Calculated properties

Formula & Symmetry & Method & Energy relative to the R-3m phase [meV atom⁻¹] \\
\hline
ordered Mg0.5Cd0.5O & Pmmn & RPA@r²SCAN & 7.73 \\
MgHfN2 & I41/amd & r2SCAN & -13.03 \\